Crystal, Case, Functional, Remark, ΔE_seg referenced to the film's central layers (negative if exothermic) [eV per La]
unsupported (101) nanosheet comprising 6 cationic layers of t-Hf0.5Zr0.5O2 (P42/nmc), "indexed on a 3.6 × 3.6 × 5.2 Å cell, Hf and Zr in alternate planes, with 2 H2O taken up on each face, doped with 1 La for Hf and 1 interstitial H per 45 Å² cell, dopants in the outermost cation layer at the face with the higher vacuum level before doping", one-shot HSE06 on r2SCAN+rVV10 orbitals and geometries, the same calculation in r2SCAN+rVV10 missed its lab check, -1.469